Calculated properties

When CrCo7 (P-6m2) is calculated with MACE-MPA-0 (machine-learned potential), the Voigt–Reuss–Hill shear modulus is 101.3 GPa, the VRH-averaged elastic modulus E is 260.2 GPa, the C11 is 347.1 GPa, the C12 is 146.2 GPa, the C13 is 104.2 GPa and the C33 is 404.5 GPa.
We ran PET-OMat-S (machine-learned potential) on RuPt2Ni2Ga5 (P4mm) and found that its Voigt–Reuss–Hill shear modulus is 39.34 GPa, its VRH-averaged elastic modulus E is 109.1 GPa, its C11 is 184.9 GPa, its C12 is 138.8 GPa, its C13 is 144.3 GPa and its C33 is 222.9 GPa.
When RuCu2Al3 (P-3m1) is calculated with PET-OMat-S (machine-learned potential), the Voigt–Reuss–Hill shear modulus is 48.63 GPa, the VRH-averaged elastic modulus E is 131.1 GPa, the C11 is 249.3 GPa, the C12 is 110.7 GPa, the C13 is 78.92 GPa and the C33 is 257.3 GPa.
We ran Stillinger-Weber (force field) on monoclinic Hg4Cd3SSe6 (Cm) and found that its Voigt–Reuss–Hill shear modulus is 24.49 GPa, its VRH-averaged elastic modulus E is 63.83 GPa, its ν_VRH is 0.303, its v_L (polycrystal) is 3.495 km s⁻¹, its transverse wave speed c_T in a polycrystalline solid is 1.858 km s⁻¹ and its Debye characteristic temperature from elastic data is 204.8 K.
We ran DFT-PBEsol on tetragonal Ba4SbTe2Br (I4/mmm) and found that its Voigt–Reuss–Hill shear modulus is 16.34 GPa, its VRH-averaged elastic modulus E is 41.27 GPa, its C11 is 75.78 GPa, its C12 is 7.97 GPa and its C13 is 8.10 GPa.
When rhombohedral Bi6TeO12 (R-3) is calculated with SevenNet-l3i5 (machine-learned potential), the Voigt–Reuss–Hill shear modulus is 29.35 GPa, the VRH-averaged elastic modulus E is 78.89 GPa, the C11 is 111.8 GPa, the C12 is 59.79 GPa, the C13 is 61.63 GPa and the C33 is 189.7 GPa.
We ran DFT-r2SCAN on monoclinic HfLi2K2S4 (C2/m) (keeping the K2Li2HfSe4 lattice) and found that its Voigt–Reuss–Hill shear modulus is 15.63 GPa, its VRH-averaged elastic modulus E is 37.27 GPa, its ν_VRH is 0.193, its v_L (polycrystal) is 3.675 km s⁻¹ and its transverse wave speed c_T in a polycrystalline solid is 2.268 km s⁻¹.
When tetragonal SnAlAg6Mg8 (I4/mmm) is calculated with PET-OMAD-S (machine-learned potential) (remark: doubtful: it relaxed to a cell whose proportions differ from the given one's by over 8%), the Voigt–Reuss–Hill shear modulus is 18.90 GPa, the VRH-averaged elastic modulus E is 51.41 GPa, the C11 is 100.3 GPa, the C12 is 27.18 GPa, the C13 is 57.58 GPa and the C33 is 65.86 GPa.
When orthorhombic Co6NbTi5 (Immm) is calculated with SevenNet-l3i5 (machine-learned potential) (remark: doubtful: it relaxed to a cell whose proportions differ from the given one's by over 8%), the Voigt–Reuss–Hill shear modulus is 30.07 GPa, the VRH-averaged elastic modulus E is 85.22 GPa, the ν_VRH is 0.417, the v_L (polycrystal) is 5.458 km s⁻¹, the transverse wave speed c_T in a polycrystalline solid is 2.062 km s⁻¹ and the Debye characteristic temperature from elastic data is 293.1 K.
We ran Stillinger-Weber (force field) on trigonal ZnHgCd4Te6 (P3m1) and found that its Voigt–Reuss–Hill shear modulus is 18.99 GPa, its VRH-averaged elastic modulus E is 49.89 GPa, its C11 is 73.62 GPa, its C12 is 33.29 GPa, its C13 is 29.04 GPa and its C33 is 72.35 GPa.
When tetragonal AgRhMg5 (P4/mmm) is calculated with PET-OMAD-S (machine-learned potential), the Voigt–Reuss–Hill shear modulus is 26.79 GPa, the VRH-averaged elastic modulus E is 69.35 GPa, the C11 is 98.35 GPa, the C12 is 26.35 GPa, the C13 is 46.50 GPa and the C33 is 71.34 GPa.
When trigonal cesium hexafluororhenate(IV) (P-3m1) is calculated with DFT-PBEsol, the Voigt–Reuss–Hill shear modulus is 11.11 GPa, the VRH-averaged elastic modulus E is 28.85 GPa, the C11 is 43.67 GPa, the C12 is 18.35 GPa, the C13 is 15.79 GPa and the C33 is 31.33 GPa.
We ran DFT-PBEsol on cubic GaIr7 (Fm-3m) and found that its Voigt–Reuss–Hill shear modulus is 191.0 GPa, its VRH-averaged elastic modulus E is 484.9 GPa, its C11 is 540.2 GPa, its C12 is 255.2 GPa, its C44 is 232.4 GPa and its ν_VRH is 0.269.
We ran HSE12 on CaAgPb2 (P4/nmm) and found that its Voigt–Reuss–Hill shear modulus is 10.67 GPa, its VRH-averaged elastic modulus E is 29.54 GPa, its C11 is 54.44 GPa, its C12 is 38.19 GPa, its C13 is 35.47 GPa and its C33 is 55.37 GPa.
When Sr4CuAuSb2 (P4/mmm) (on the lattice of Sr4CuAuBi2) is calculated with DFT-r2SCAN, the Voigt–Reuss–Hill shear modulus is 21.51 GPa, the VRH-averaged elastic modulus E is 53.26 GPa, the C11 is 61.40 GPa, the C12 is 28.63 GPa and the C13 is 12.16 GPa.
When tetragonal Al5CoCu4 (P4/mmm) is calculated with SevenNet-0 (machine-learned potential) (remark: doubtful: it relaxed to a cell whose proportions differ from the given one's by over 8%), the Voigt–Reuss–Hill shear modulus is 28.71 GPa, the VRH-averaged elastic modulus E is 79.98 GPa, the C11 is 164.9 GPa, the C12 is 114.8 GPa, the C13 is 111.5 GPa and the C33 is 129.7 GPa.
When hexagonal NiPdPtZr3Si3 (P-62m) is calculated with MACE-MPA-0 (machine-learned potential), the Voigt–Reuss–Hill shear modulus is 55.59 GPa, the VRH-averaged elastic modulus E is 149.6 GPa, the C11 is 231.0 GPa, the C12 is 120.3 GPa, the C13 is 136.0 GPa and the C33 is 207.7 GPa.
We ran MACE-MPA-0 (machine-learned potential) on tetragonal FeZrSi (P4/nmm) (keeping the LuFeSi lattice) and found that its Voigt–Reuss–Hill shear modulus is 49.09 GPa, its VRH-averaged elastic modulus E is 120.8 GPa, its C11 is 129.7 GPa, its C12 is 5.20 GPa, its C13 is 85.43 GPa and its C33 is 171.2 GPa.
When rhombohedral strontium hexafluorogermanate (R-3m) is calculated with PET-MAD-S 1.6 (machine-learned potential), the Voigt–Reuss–Hill shear modulus is 25.94 GPa, the VRH-averaged elastic modulus E is 68.84 GPa, the C11 is 94.32 GPa, the C12 is 59.71 GPa, the C13 is 36.32 GPa and the C33 is 146.1 GPa.
When orthorhombic Ga4Ni2LuEr (Amm2) is calculated with MACE-MPA-0 (machine-learned potential), the Voigt–Reuss–Hill shear modulus is 49.46 GPa, the VRH-averaged elastic modulus E is 126.5 GPa, the ν_VRH is 0.279, the v_L (polycrystal) is 4.194 km s⁻¹, the transverse wave speed c_T in a polycrystalline solid is 2.323 km s⁻¹ and the Debye characteristic temperature from elastic data is 301.3 K.
We ran MACE-MPA-0 (machine-learned potential) on tetragonal ordered Nb0.125Ta0.875 (P4/mmm) and found that its Voigt–Reuss–Hill shear modulus is 32.37 GPa, its VRH-averaged elastic modulus E is 92.05 GPa, its C11 is 238.9 GPa, its C12 is 175.3 GPa, its C13 is 173.8 GPa and its C33 is 237.9 GPa.
We ran DFT (LDA) on tetragonal TaPbNO2 (P4/mmm) and found that its Voigt–Reuss–Hill shear modulus is 118.2 GPa, its VRH-averaged elastic modulus E is 302.3 GPa, its C11 is 449.9 GPa, its C12 is 121.8 GPa and its C13 is 121.0 GPa.
When monoclinic Cu4ScGd (P21/m) is calculated with SevenNet-l3i5 (machine-learned potential), the Voigt–Reuss–Hill shear modulus is 16.82 GPa, the VRH-averaged elastic modulus E is 47.47 GPa, the highest Γ-point phonon frequency of the simulation cell is 221.7 cm⁻¹, the energy per atom referenced to the Pmna atomic arrangement is 0.874 meV per atom, the ν_VRH is 0.411 and the v_L (polycrystal) is 3.870 km s⁻¹.
When CoBr3 (C2/m) is calculated with rev-vdW-DF2, the Voigt–Reuss–Hill shear modulus is 13.75 GPa, the VRH-averaged elastic modulus E is 34.84 GPa and the ν_VRH is 0.267.
We ran MACE-MPA-0 (machine-learned potential) on monoclinic Y4PSe2Te (P2/m) and found that its Voigt–Reuss–Hill shear modulus is 39.09 GPa, its VRH-averaged elastic modulus E is 98.83 GPa, its ν_VRH is 0.264, its v_L (polycrystal) is 4.694 km s⁻¹, its transverse wave speed c_T in a polycrystalline solid is 2.657 km s⁻¹ and its Debye characteristic temperature from elastic data is 300.1 K.
When tetragonal ZnIr2V (P4/mmm) is calculated with MACE-MPA-0 (machine-learned potential), the Voigt–Reuss–Hill shear modulus is 91.83 GPa, the VRH-averaged elastic modulus E is 242.3 GPa, the C11 is 401.4 GPa, the C12 is 116.8 GPa, the C13 is 192.8 GPa and the C33 is 239.3 GPa.
We ran PET-MAD-S 1.6 (machine-learned potential) on orthorhombic Ag2Cu3Pd4 (Immm) and found that its Voigt–Reuss–Hill shear modulus is 38.76 GPa, its VRH-averaged elastic modulus E is 106.1 GPa, its ν_VRH is 0.368, its v_L (polycrystal) is 4.178 km s⁻¹, its transverse wave speed c_T in a polycrystalline solid is 1.908 km s⁻¹ and its Debye characteristic temperature from elastic data is 263.1 K.
We ran MACE-MPA-0+D3(BJ) (machine-learned potential) on triclinic BiSb3P4S4 (P1) and found that its Voigt–Reuss–Hill shear modulus is 13.36 GPa, its VRH-averaged elastic modulus E is 33.61 GPa and its ν_VRH is 0.259.
When tetragonal AlCu2W (P4/mmm) is calculated with PET-OMat-S (machine-learned potential), the Voigt–Reuss–Hill shear modulus is 82.61 GPa, the VRH-averaged elastic modulus E is 213.6 GPa, the C11 is 286.5 GPa, the C12 is 114.2 GPa, the C13 is 146.1 GPa and the C33 is 186.5 GPa.
We ran PET-OMAD-S (machine-learned potential) on orthorhombic V2NbGe2Si4 (Fmm2) and found that its Voigt–Reuss–Hill shear modulus is 108.4 GPa, its VRH-averaged elastic modulus E is 265.2 GPa, its ν_VRH is 0.223, its v_L (polycrystal) is 7.082 km s⁻¹, its transverse wave speed c_T in a polycrystalline solid is 4.227 km s⁻¹ and its Debye characteristic temperature from elastic data is 581.3 K.
When monoclinic ZnCaAs (C2/m) is calculated with SevenNet-l3i5+D3(BJ) (machine-learned potential), the Voigt–Reuss–Hill shear modulus is 20.59 GPa, the VRH-averaged elastic modulus E is 54.66 GPa, the ν_VRH is 0.327, the v_L (polycrystal) is 4.226 km s⁻¹, the transverse wave speed c_T in a polycrystalline solid is 2.143 km s⁻¹ and the Debye characteristic temperature from elastic data is 254.2 K.
We ran Stillinger-Weber (force field) on Cd5HgSSe5 (P3m1) and found that its Voigt–Reuss–Hill shear modulus is 30.11 GPa, its VRH-averaged elastic modulus E is 76.48 GPa, its C11 is 98.04 GPa, its C12 is 36.65 GPa, its C13 is 32.02 GPa and its C33 is 101.0 GPa.